Computed values

Zr7Ni4As8 in Pm / r2SCAN / volume: 18.2 Å3/atom
GaZrF7 in Pnma / r2SCAN / bulk modulus B: 82 GPa